With r²SCAN+rVV10, we obtain for the ZrGeTe₄(0 1 0) surface (Cmc2₁) a semilocal electron affinity of 4.32 eV and a semilocal ionisation energy of 4.71 eV.